Simulation summary

ZnSe (zinc monoselenide) (P6₃/mmc)
functional: DFT-HSE06
remark: doubtful
theoretical E_g^dir: 1.741 eV
observed: ZnSe (F-43m): band gap 2.7 eV (bulk)

NiCo₂Sc₃ (P4/mmm)
functional: DFT-HSE06
atomic volume: 16.3 Å3/atom

SbI₃Br₂Cl₆ (P1̄), pressure: 1.5 GPa
functional: r²SCAN+D3(BJ)
theoretical E_g^dir: 1.254 eV

Ti₆O (P3̄1m), uniaxial [112̄0] strain of +1%
functional: DFT-r2SCAN
density of electronic states g(E) within roughly 0.2 eV on either side of the Fermi level: 0.691 states/eV per atom
strain-induced change in total energy: 0.746 meV per atom
uniaxial normal stress (compression negative): 1.587 GPa